Computed values

BaRu2O5 (P-1); r²SCAN; atomic volume: 13.3 Å³ per atom